Ba4AgAuO6 (Cmcm, #63) / DFT-r2SCAN / conduction-band effective mass: 1.90 mₑ
KTP-type silver titanyl phosphate / DFT-r2SCAN / conduction-band effective mass: 15.00 mₑ